Computed values

Compound & Space group & Theory & Lowest zone-center optical phonon frequency (negative if imaginary) [cm^-1] \\
\hline
L12 yttrium trialuminide & Pm-3m, cubic & PET-OMAD-S (machine-learned potential) & 157.7 \\
Sn3HgSTe3 & R3m, rhombohedral & MACE-MPA-0 (machine-learned potential) & 13.67 \\
RaMgSbH & P3m1, trigonal & PET-MAD-S 1.6 (machine-learned potential) & 71.97 \\
Pt3Ag5 & Cmmm, orthorhombic & GGA-PBEsol & 80.13 \\
Ru5Ir2Si2Ge2 & P3m1 & PET-OMat-S (machine-learned potential) & 51.27 \\
V2Al & Cmcm, orthorhombic & HSEsol & -87.00 \\
carbon dioxide-III & - & r2SCAN+D3(BJ) & 61.05 \\
CaAgZnSi2 & I-4m2, tetragonal & HSE & 93.15 \\